Simulation summary

a cubic TbCu4Au(111) slab (No. 216) (top layer Tb, then Cu) was studied in r2SCAN, where its workfunction equals 3.00 eV.
a cubic YbIr2(311) slab (No. 227) (top layer Yb, then 3 Ir) was studied in r2SCAN, where its workfunction equals 3.79 eV.
Within r2SCAN, the (0001) surface of Y5Hf3N8 (R-3m) (ending in half a plane of Y over 4 N) is found to have a workfunction of 3.47 eV.
Within r2SCAN, the (01-12) surface of Gd5Fe2B6 (R-3m) (ending in half a plane of Fe over 2 B) is found to have a workfunction of 3.26 eV.
The (001) surface of Hf2MnCo (P4/mmm) (ending in Hf over Mn) was studied in r2SCAN, where its workfunction equals 3.64 eV.
a monoclinic NbCo2B(011) slab (No. 14) (top layer B, then Co) was studied in r2SCAN, where its workfunction equals 4.53 eV.
Within r2SCAN, a cubic CuNiCr4Se8(110) slab (No. 216) (top layer a half-occupied layer of Cr2Se4, then CuNiCr2Se4) is found to have a workfunction of 5.38 eV.
Within r2SCAN, the (10-10) surface of Sr3CrN3 (P63/m) (ending in Sr over N and Sr) is found to have a workfunction of 2.61 eV.
Within r2SCAN, a tetragonal LaMnNiGe2(101) slab (No. 119) (top layer Mn, then Ge) is found to have a workfunction of 4.06 eV.
a cubic Zr6AuBi(100) slab (No. 200) (top layer a half-occupied layer of Zr, then Zr2Bi) was studied in r2SCAN, where its workfunction equals 3.33 eV.
The (100) surface of half-Heusler TiPtGe (F-43m) (ending in half a plane of Pt over TiGe) was studied in r2SCAN, where its workfunction equals 4.24 eV.
Within r2SCAN, a hexagonal Tb3Co11B4(10-10) slab (No. 191) (top layer Tb3Co3, then CoB2) is found to have a workfunction of 3.81 eV.
Within r2SCAN, the (113) surface of TiGeSi (Fdd2) (ending in TiGeSi over TiGeSi) is found to have a workfunction of 4.25 eV.
a tetragonal CaAuZnSi2(001) slab (No. 119) (top layer a half-occupied layer of AuZn, then Si) was studied in r2SCAN, where its workfunction equals 4.05 eV.
The (0001) surface of NiAs-type PtBi (P63/mmc) (ending in Pt over Bi) was studied in r2SCAN, where its workfunction equals 4.67 eV.
a rhombohedral Zr2VMo3(01-12) slab (No. 166) (top layer VMo, then Zr) was studied in r2SCAN, where its workfunction equals 3.65 eV.
The (10-10) surface of TmPtP (P-6m2) (ending in P over Pt) was studied in r2SCAN, where its workfunction equals 5.34 eV.
Within r²SCAN+rVV10, the (100) surface of AgIn3As2Se2 (P-4m2) (ending in In2AsSe over AgInAsSe) is found to have a workfunction of 4.06 eV.
a hexagonal YCuAl(0001) slab (No. 189) (top layer Y3Cu, then Cu2Al3) was studied in r2SCAN, where its workfunction equals 3.18 eV.
an orthorhombic CuMnHfSe4(011) slab (No. 74) (top layer a half-occupied layer of Mn, then Cu) was studied in r2SCAN, where its workfunction equals 4.94 eV.
a hexagonal Ba5Mg18Si13(21-30) slab (No. 189) (top layer BaSi, then BaMg) was studied in r2SCAN, where its workfunction equals 2.88 eV.
Within r²SCAN+rVV10, a monoclinic Zr3Te4(40-1) slab (No. 12) (top layer Te, then Zr and Zr) is found to have a workfunction of 3.59 eV.
Within r2SCAN, a hexagonal Zr3Ni2PdAl3(10-10) slab (No. 189) (top layer a half-occupied layer of ZrPdAl, then Al) is found to have a workfunction of 4.19 eV.
a tetragonal DyB2C2(101) slab (No. 127) (top layer a half-occupied layer of Dy, then BC) was studied in r2SCAN, where its workfunction equals 2.83 eV.
a monoclinic Sc6Zr2N(010) slab (No. 15) (top layer 4 Sc, then Sc2Zr2N) was studied in r2SCAN, where its workfunction equals 3.21 eV.
a monoclinic BiAlS2(20-1) slab (No. 15) (top layer S, then Al) was studied in r2SCAN, where its workfunction equals 5.47 eV.
Within r2SCAN, the (110) surface of Heusler Fe2TiSn (Fm-3m) (ending in Fe2TiSn over Fe2TiSn) is found to have a workfunction of 4.46 eV.
Within r2SCAN, a tetragonal Ca4YS5(101) slab (No. 139) (top layer S, then Ca, S, Ca, S and Y) is found to have a workfunction of 2.83 eV.
a hexagonal BaZnSn(10-12) slab (No. 194) (top layer ZnSn, then 2 Ba) was studied in r2SCAN, where its workfunction equals 3.30 eV.
Within r2SCAN, a tetragonal ThSiSe(103) slab (No. 139) (top layer Se, then Th) is found to have a workfunction of 3.87 eV.
Within r2SCAN, the (0001) surface of Nb2W3Mo2 (R-3m) (ending in Mo over W) is found to have a workfunction of 3.99 eV.
an orthorhombic SrIr(010) slab (No. 63) (top layer Sr, then Ir) was studied in r2SCAN, where its workfunction equals 2.44 eV.